Calculated properties

| Formula | Space group | System | Theory | Remark | Surface energy [J/m²] |
|---|---|---|---|---|---|
| Sc4TiO4Se4 | C2/m | (110) surface, 10.1 Å film | BEEF-vdW | doubtful: it includes the strain energy of another functional's geometry | 0.59 |